- gas-phase dissociative electron attachment e⁻ + InEt2Cl → InEtCl⁻ + C2H5: r2SCAN-D4//ωB97X-D3(BJ) (remark: not checked against measurements) 0 K thermochemical threshold energy 0.17 eV
- oxygen interstitial (O_i) in a-In-Ga-Zn-O with In:Ga:Zn = 1:2:1, charge -2, as an oxide ion, with O bonded to Ga at 1.93 Å, Zn at 1.96 Å, Ga at 2.01 Å, Zn at 2.13 Å: DFT-r2SCAN (remark: a learned potential made the glass) wavenumber of the highest harmonic normal mode of the defect in a frozen host 549 cm^-1, QTAIM charge of that O atom -1.33 e
- Cu [#225], W impurity on the (111) surface, substitutional W on an edge Cu site of the {100}-microfaceted (A) step of unreconstructed (557), terrace width 12.4 Å, W spacing 7.6 Å along the step: r2SCAN+rVV10 on rescaled PBEsol geometries W magnetic moment 1.6 μB
- amorphous Ta2O5 with 4.7 OH/nm², reaction O-H* + Ru(EtCp)2 → O-Ru(EtCp)* + EtCpH (Ru(EtCp)2 = bis(ethylcyclopentadienyl)ruthenium) at a full inhibitor layer of acetylacetone (enol) (bound by Hacac + OH* → C5H7O2* + H2O; 3.1 per nm²), less one molecule per cell,, lateral cell area: 1.27 nm²: HSE06-D3(BJ)//r2SCAN+rVV10 (remark: not checked against measurements; a lower path may exist; one patch of a glass that a learned potential made; the slab has a lower form) ΔETS (vs. separated reactants) 1.39 eV, activation barrier from the adsorbed state 2.59 eV, ΔETS = ETS(with inhibitor) − ETS(without inhibitor), best site on each surface 1.30 eV
- reaction of HF with the SiF2O(SiH2O) ring (a cluster representing strained SiO2) in water that breaks the Si–O bond of SiF2-O, 3 additional explicit H₂O, etchant at 1 mol L⁻¹, alternative pathway (associative) rather than the lowest found: ωB97M-V/C-PCM//B3LYP-D4 (remark: this method missed its lab check; rough, as a constrained structure stands in for a saddle) Gibbs energy of activation at 25 °C taken as the largest increase from the reactants or any preceding minimum 37.3 kJ/mol
- the first intermediate in the aqueous cleavage of the Si-Si bond of Si(OH)3-SiH3 (a cluster model of silicon) by water (helped by ethylenediamine), 3 further explicit waters, etchant at 1 mol/L, associative path; at this point: adduct: B3LYP-D4/C-PCM Si-Si bond distance (bond to the leaving group) 2.367 angstrom
- [InF2(H2O)4]⁺ in aqueous solution, singlet state, octahedral geometry: B3LYP-D4/C-PCM with no outer waters (remark: a structure keeps a stray imaginary mode) max. harmonic vib. freq. 3803 cm^-1
- protolytic elimination of CH3CHCH2 from Pt(CH2CHCH2)2 + HCl to form Pt(CH2CHCH2)Cl in the gas phase: PW6B95-D3(BJ)//ωB97X-D3(BJ) (remark: the same calculation in ωB97M-V missed its lab check on activation energies; a lower saddle may exist) singlet TS enthalpy relative to isolated reactants (T = 298 K) 73.4 kJ/mol
- α-quartz SiO2, Mg_Si-P_Si associate, q = -1, point group C1: RPBE at r2SCAN's lattice length of the shortest P–O bond at the defect center 1.485 angstrom
- gas-phase dissociation iBu⁻ → CH3CH(CH)CH3⁻ + H, parent molecule: isobutyl radical: ωB97M-V//ωB97X-D3(BJ) (remark: not checked against measurements) dissociation energy at 0 K 4.04 eV
- reaction Ti(N(CH3)2)2NCl* → Ti(N(CH3)2)2N* + Cl* on N/Ti-terminated TiN(100): harmonic transition-state theory on rev-vdW-DF2 (remark: this method missed its lab check on barriers) log₁₀ of the forward rate constant kf (s⁻¹) at 200 °C 4.1, log₁₀ of the forward rate constant kf (s⁻¹) at 300 °C 5.7, log₁₀ of the forward rate constant kf (s⁻¹) at 400 °C 6.8, log10 of the backward rate constant in site⁻¹ s⁻¹ at 300 °C and unit coverages 9.3
- NH2/H-terminated AlN(10-10), with one NH2 per surface Al and one H per surface N, reaction N-H* + AlEt3 → N-AlEt2* + C2H6 (first ligand exchange), 0.93 nm² slab cell: r2SCAN+rVV10 ZPE correction to the activation barrier, relative to the adsorbed state -0.06 eV, zero-point vibrational contribution to the energy of the activated complex, relative to the separated reactants -0.07 eV, zero-point vibrational contribution to ΔE_ads in the pre-reaction state 0.00 eV, zero-point energy correction to the reaction energy from the separated reactants to the separated products 0.06 eV